When B_Si-Ga_Si in 4H-SiC (P6_3mc) (4H polytype, -1 charge state, C1 symmetry) is calculated with HSE06 at r²SCAN's lattice, the shortest B–C bond length at the defect (96-site supercell, single k-point) is 1.678 Å.